compound & case & functional & remark & result \\
\hline
Si(100)-(2×1), with one Cl on each dimer atom & C atom (in C4H10Al; bonded to 3 H and C; one of 2 alike) of reacted AlEt3 (split into C4H10AlCl (with Cl from the slab, with no bond to the surface) and C2H5 (on Si)), coverage 0.85 per nm² & r²SCAN ΔSCF on r²SCAN+rVV10 geometries & its lab check passed, but had no case like this; other products may be lower & C 1s core-level binding energy (CLBE, from the surface's pre-adsorption vacuum level, aligned to one measured peak) 289.43 eV \\
bare m-ZrO2(-111) surface & C atom (bonded to H and 2 O, and to O of the surface) of intact adsorbed HCOOH, adsorbate coverage of 0.75 per nm² & HSE06 ΔSCF on r²SCAN+rVV10 geometries & its lab check passed, but had no case like this; at best metastable, as a reacted form is lower & C 1s core-level binding energy (CLBE, from the surface's pre-adsorption vacuum level, aligned to one measured peak) 294.62 eV \\
bare (110) face of RuAl & C atom (bonded to 3 H and N; one of 8 alike) of intact adsorbed Zr(NMe2)4, adsorbate coverage of 1.00 per nm² & r²SCAN ΔSCF on r²SCAN+rVV10 geometries & its lab check passed, but had no case like this & EB(C 1s) (EF = 0, calibrated to one experimental line) 285.47 eV \\
W(110) (clean surface) & C atom (in C2H4O; bonded to 3 H and C, and to W of the surface) of reacted acetic acid (split into C2H4O (on W) and O (on W)), adsorbate coverage of 0.88 per nm² & RPBE ΔSCF on r²SCAN+rVV10 geometries & its lab check passed, but had no case like this; other products may be lower & EB(C 1s) (EF = 0, calibrated to one experimental line) 284.87 eV \\
gaseous (1,3-cyclohexadiene)(methylcyclopentadienyl)iridium (Ir(MeCp)(chd)) & C atom (bonded to H, 2 C and Ir; C-C 1.44 Å, C-Ir 2.18 Å; one of 2 alike), isolated molecule & r²SCAN ΔSCF on r²SCAN+rVV10 geometries & its lab check passed, but lacked some of these elements & C 1s ionization potential (IP, relative to vacuum, aligned to one experimental line) 289.94 eV; ΔEB(C 1s) relative to C bound to 4 H in CH4(g) -0.90 eV; initial-state C 1s chemical shift referenced to C bonded to 4 H atoms in the free CH4 molecule 0.93 eV; electronic relaxation part of the carbon 1s XPS shift, referenced to C attached to 4 H in CH4 vapour -1.83 eV \\
bare (110) face of NiAl & C atom (in C4F4; bonded to 2 F and C) of reacted hexafluorobutadiene (split into 2 × F (on Al) and C4F4 (on Al and Ni)), adsorbate coverage of 1.08 per nm² & PBEsol ΔSCF on r²SCAN+rVV10 geometries & its lab check passed, but had no case like this; other products may be lower & EB(C 1s) (EF = 0, calibrated to one experimental line) 287.96 eV \\
p(2×1)-O/Mo(110) (0.5 ML, threefold hollow) & C atom (bonded to 3 H and S) of intact adsorbed MeSH, adsorbate coverage of 0.89 per nm² & r²SCAN ΔSCF on r²SCAN+rVV10 geometries & its lab check passed, but had no case like this; at best metastable, as a reacted form is lower & EB(C 1s) (EF = 0, calibrated to one experimental line) 285.22 eV \\
Ru(0001) (clean surface) & C atom (bonded to 3 H and N; one of 8 alike) of intact adsorbed Ti(NMe2)4, adsorbate coverage of 0.99 per nm² & RPBE ΔSCF on r²SCAN+rVV10 geometries & its lab check passed, but had no case like this & EB(C 1s) (EF = 0, calibrated to one experimental line) 285.36 eV \\